Simulation summary

Hf4MnFe3 [P4/mmm], neutral Hf-on-Mn antisite, 32-atom cell by DFT-PBEsol => DOS near EF (about ±0.4 eV) 0.687 states/eV per atom, total spin moment per cell 0.000 μB, highest spin magnetic moment among all atomic sites 0.000 μB
Sn2GeSi [No. 6], neutral Sn monovacancy (site 3 of 6), 24 atoms/cell by DFT-r2SCAN (remark: doubtful) => DOS near EF (about ±0.4 eV) 0.196 states/eV per atom
fluorite-type CoSi2 [Fm-3m], Nb substituting for Si, 1 in 16 by DFT-HSE06 => DOS near EF (about ±0.4 eV) 0.297 states/eV per atom
rhombohedral Al8Mn5, Hf on the Mn site (next to 3 Al and 9 Mn), 1-in-10 replacement by DFT-HSE06 => DOS near EF (about ±0.4 eV) 0.415 states/eV per atom, spin polarisation in the vicinity of the Fermi level -26.12 %, total spin moment per cell 30.36 μB, highest spin magnetic moment among all atomic sites 3.874 μB
CaPt5Sb [P-1], In substituting for Sb, 1 in 6 by DFT-r2SCAN (remark: doubtful: the cells may differ in a second way, such as a distortion that only some of them made, so their differences needn't come from the stated change) => DOS near EF (about ±0.4 eV) 0.598 states/eV per atom
FrTl2In [P21/m] by SG4 => DOS near EF (about ±0.4 eV) 0.494 states/eV per atom
MnMo2Ti [No. 216] by DFT-HSE06 => DOS near EF (about ±0.4 eV) 0.672 states/eV per atom
CuCo4Zr [No. 216], Au on the Cu site, 1-in-4 replacement by DFT-HSE06 => DOS near EF (about ±0.4 eV) 0.406 states/eV per atom, spin polarisation in the vicinity of the Fermi level -12.44 %, total spin moment per cell 26.31 μB, highest spin magnetic moment among all atomic sites 1.998 μB
Ga2Ni4YLa [No. 187], Co on the Ni site (next to 3 Ga, 1 La, 3 Ni and 3 Y), 1-in-16 replacement by DFT-r2SCAN => DOS near EF (about ±0.4 eV) 0.634 states/eV per atom
MoCrTi2C4 [No. 2], neutral Ti antisite on the Cr site, 32 atoms/cell by DFT-r2SCAN => DOS near EF (about ±0.4 eV) 0.289 states/eV per atom, spin polarisation in the vicinity of the Fermi level -4.23 %, total spin moment per cell 2.108 μB, highest spin magnetic moment among all atomic sites 2.046 μB
TlIr2U2 [No. 127] by DFT-PBEsol => DOS near EF (about ±0.4 eV) 2.148 states/eV per atom, spin polarisation in the vicinity of the Fermi level 37.08 %, highest spin magnetic moment among all atomic sites 0.788 μB
NiRh2YB [No. 10], O on the B site, 1-in-6 replacement by SOGGA => DOS near EF (about ±0.4 eV) 0.420 states/eV per atom